Computed values

formula; space group; method; computed E_g [eV]
Ru4RhAl5; P4/mmm; PBEsol; 0.0